Calculated properties

Task: estimate the PBEsol result for the band of the torsion of SiH bonded to Si (mixed with the bend of H bonded to two Si; one mode per cell) at the reacting site after the step SiH2CH3* → SiH* + CH4(g) (at two bonded surface atoms (Si-SiH2CH3 and Si-H)) on Si(110) surface with all other sites capped by H (supercell cross-section 1.3 nm²) (remark: not checked against measurements; the product may have lower forms).
Answer: out-of-plane IR intensity per cell 0.6 km/mol

Q: What does rev-vdW-DF2 give for the band of the antisymmetric deformation of SiH3 bonded to Ge (2 modes per cell) at the reacting site after the step SiH4(g) → SiH3* + H* (at two bonded surface atoms (bare Ge and bare Ge)) on Ge(110) surface with all other sites capped by H (supercell cross-section 1.4 nm²) (remark: not checked against measurements; the product may have lower forms)?
A: The out-of-plane IR intensity per cell is 4.7 km/mol.